Computed values

- cluster of 6 Ta atoms on the clean β-Si<sub>3</sub>N<sub>4</sub>(0001) surface, most stable cluster geometry obtained, surface reaction not included: rev-vdW-DF2 (remark: the same calculation in r2SCAN+rVV10 missed its lab check; an atom lies within the surface; the intact adatom is only metastable; rests on an intact structure that is metastable against reacting with the surface; a cluster reacted with the surface in this method; the surface is metastable, as it has a lower form; the flat form isn't level) average adatom–adatom binding energy per atom of the cluster, isolated-adatom reference (positive = attractive) -0.98 eV